TiN (Fm-3m), O_i migration, at the highest-energy saddle point for 3D diffusion, O coordinated by 1 N and 3 Ti by DFT-r2SCAN (remark: rough, from a coarse k-mesh) => relaxation volume 13.0 Å3
sinoite (Si2N2O), B incorporated on the Si sublattice, ground-state configuration in each charge state by DD-r2SCAN (remark: not checked against measurements) => relaxation volume in charge state -1 with the Fermi level at the valence band maximum -6.5 Å3, Ω_rel for q = -1 with EF at the conduction-band minimum -16.7 Å3, formation energy shift per percent of tensile biaxial (001) strain, q = -1, at EF = EV 99 meV/%, formation energy strain slope, uniaxial tension ∥ [100], q = -1, EF − E_VBM = 0 24 meV/%
anatase TiO2 (I41/amd), interstitial Al, in the lowest form on its migration path by DFT-PBEsol (remark: not checked against measurements) => relaxation volume in charge state +3 with the Fermi level at the valence band maximum 10.6 Å3, Ω_rel for q = +3 with EF at the conduction-band minimum 6.9 Å3
HfO2 (Pca21), C on O's site next to Si on Hf's site, in its lowest form at each charge by DFT-HSE06 (remark: not checked against measurements) => relaxation volume in charge state -2 with the Fermi level at the valence band maximum 4.3 Å3, Ω_rel for q = -2 with EF at the conduction-band minimum 1.5 Å3, formation energy shift per percent of tensile biaxial (001) strain, q = -2, at EF = EV -32 meV/%, formation energy strain slope, uniaxial tension ∥ [100], q = -2, EF − E_VBM = 0 57 meV/%
α-quartz GeO2 (P3121), interstitial H, in the lowest form on its migration path by DFT-r2SCAN (remark: a rival form or path lies close; not checked against measurements) => relaxation volume in charge state +1 with the Fermi level at the valence band maximum -1.1 Å3, Ω_rel for q = +1 with EF at the conduction-band minimum 5.5 Å3
α-quartz SiO2 (P3221), interstitial O next to interstitial O, in its lowest form at each charge by HSEsol (remark: not checked against measurements) => relaxation volume in charge state -1 with the Fermi level at the valence band maximum 44.7 Å3, Ω_rel for q = -1 with EF at the conduction-band minimum 28.1 Å3
Cu (Fm-3m), monovacancy by DFT-r2SCAN => point-defect relaxation volume from a 216-site supercell calculation -4.0 Å3, minimum distance between the vacant lattice site and Cu 2.50 angstrom
zinc blende GaAs (F-43m), interstitial Zn, lowest-energy state along the hop path by DFT-HSE06 (remark: the same calculation in r2SCAN missed its lab check) => relaxation volume in charge state +2 with the Fermi level at the valence band maximum 18.8 Å3, Ω_rel for q = +2 with EF at the conduction-band minimum 56.3 Å3
α-Al2O3 (R-3c), Cr incorporated on the Al sublattice, ground-state configuration in each charge state by DFT-r2SCAN (remark: not checked against measurements) => relaxation volume in charge state +1 with the Fermi level at the valence band maximum 2.2 Å3, Ω_rel for q = +1 with EF at the conduction-band minimum 10.2 Å3
bromellite (BeO), complex of interstitial H and interstitial H, ground-state configuration in each charge state by DFT-HSE06 (remark: not checked against measurements) => defect relaxation volume for q = 0 6.6 Å3, rate of change of formation energy with (001) in-plane biaxial tensile strain at charge 0 -152 meV/%, ∂E_form/∂ε for [100] uniaxial loading with free lateral relaxation, tensile strain positive, charge 0 -57 meV/%
Al3Y (P63/mmc), Y monovacancy by DFT-r2SCAN => point-defect relaxation volume from a 96-site supercell calculation -10.9 Å3
face-centered cubic Rh, Cr–vacancy pair, lowest-energy state along the hop path by DFT-r2SCAN (remark: the same calculation in PBEsol missed its lab check) => relaxation volume -5.3 Å3
Mo (Im-3m), Ca on Mo's site by DFT-r2SCAN => point-defect relaxation volume from a 216-site supercell calculation 6.1 Å3, minimum interatomic distance between the defect atom and Mo 2.81 angstrom, net atomic charge of the Ca defect atom from Bader analysis 1.05 e
3C-SiC (F-43m), interstitial Cr, lowest-energy state along the hop path by DFT-PBEsol (remark: not checked against measurements) => relaxation volume in charge state +1 with the Fermi level at the valence band maximum 11.7 Å3, Ω_rel for q = +1 with EF at the conduction-band minimum 11.0 Å3
monoclinic ZrO2 (P21/c), vacancy of O next to a vacancy of Zr, in its lowest form at each charge by DFT-HSE06 (remark: not checked against measurements) => relaxation volume in charge state -2 with the Fermi level at the valence band maximum 3.1 Å3, Ω_rel for q = -2 with EF at the conduction-band minimum 4.3 Å3, formation energy shift per percent of tensile biaxial (001) strain, q = -2, at EF = EV -152 meV/%, formation energy strain slope, uniaxial tension ∥ [100], q = -2, EF − E_VBM = 0 -87 meV/%
wurtzite AlN, complex of Li incorporated on the Al sublattice and O incorporated on the N sublattice, ground-state configuration in each charge state by DD-r2SCAN (remark: not checked against measurements) => relaxation volume in charge state -1 with the Fermi level at the valence band maximum 1.4 Å3, Ω_rel for q = -1 with EF at the conduction-band minimum -5.6 Å3, formation energy shift per percent of tensile biaxial (001) strain, q = -1, at EF = EV -160 meV/%, dE_f/dε for uniaxial stress ∥ [100] (ε > 0 in tension, q = -1, EF = E_VBM, min. over orientations) -62 meV/%, maximum strain derivative of the defect formation energy over orientations, uniaxial tension along [100], charge state -1, Fermi level at the VBM -47 meV/%
diamond cubic Si, complex of substitutional Zn and interstitial Li, ground-state configuration in each charge state by DFT-HSE06 => defect relaxation volume for q = 0 8.3 Å3, lowest (most negative or least positive) strain derivative of the formation energy among defect orientations, (001) biaxial tension, q = 0 -71 meV/%, (dE_f/dε_∥)_max over orientations, (001) biaxial strain, tension positive, q = 0 -60 meV/%, lowest slope of formation energy vs. tensile strain among defect orientations, uniaxial stress along [110], charge 0 -59 meV/%, highest slope of formation energy vs. tensile strain among defect orientations, uniaxial stress along [110], charge 0 3 meV/%
CuAl (C2/m), interstitial Cu, cell with β = 125° by DFT-r2SCAN => point-defect relaxation volume from a 240-site supercell calculation 8.4 Å3, minimum interatomic distance between the defect atom and Al 2.36 angstrom, net atomic charge of the Cu defect atom from Bader analysis -1.69 e
A-type La2O3, complex of Si incorporated on the La sublattice and an O monovacancy, ground-state configuration in each charge state by DFT-HSE06 (remark: not checked against measurements) => relaxation volume in charge state +2 with the Fermi level at the valence band maximum 0.4 Å3, Ω_rel for q = +2 with EF at the conduction-band minimum 2.1 Å3
Pd2Si (P-62m), F bound to the Si vacancy, the lowest of the inequivalent Si sites, F next to 1 Si, host Si displaced off the lattice sites by DFT-r2SCAN (remark: rough, from a coarse k-mesh) => relaxation volume 6.2 Å3
L12 Al3Sc, Co incorporated on the Al sublattice by RPBE (remark: not checked against measurements) => relaxation volume -6.3 Å3, solute local moment 0.5 μ_B, change in total magnetic moment due to the defect 0.4 μ_B, minimum dE_f/dε over defect orientations for biaxial tensile strain in the (001) plane 39 meV/%, max. slope of formation energy vs. (001) in-plane biaxial tensile strain across orientational variants of the defect 57 meV/%, strain sensitivity of the defect formation energy under [100] uniaxial tensile stress, signed minimum over orientations 16 meV/%
MnP-type NiSi (Pnma), Pd incorporated on the Ni sublattice by RPBE (remark: not checked against measurements) => relaxation volume 6.3 Å3, formation energy sensitivity to equibiaxial tensile strain in the (001) plane, ∂E_form/∂ε -62 meV/%, strain derivative of the defect formation energy under uniaxial tension along [100] -25 meV/%
bixbyite In2O3, Ir incorporated on the In sublattice, ground-state configuration in each charge state by DD-r2SCAN (remark: not checked against measurements) => defect relaxation volume for q = 0 -5.2 Å3, rate of change of formation energy with (001) in-plane biaxial tensile strain at charge 0 60 meV/%, lowest slope of formation energy vs. tensile strain among defect orientations, uniaxial stress along [110], charge 0 10 meV/%, highest slope of formation energy vs. tensile strain among defect orientations, uniaxial stress along [110], charge 0 32 meV/%
beta-Ga2O3 (C2/m), Ge on Ga's site next to interstitial H, in its lowest form at each charge by DFT-r2SCAN (remark: the pair may not be bound; not checked against measurements) => relaxation volume in charge state +2 with the Fermi level at the valence band maximum 1.8 Å3, Ω_rel for q = +2 with EF at the conduction-band minimum 16.3 Å3, formation energy shift per percent of tensile biaxial (001) strain, q = +2, at EF = EV -41 meV/%, formation energy strain slope, uniaxial tension ∥ [100], q = +2, EF − E_VBM = 0 -16 meV/%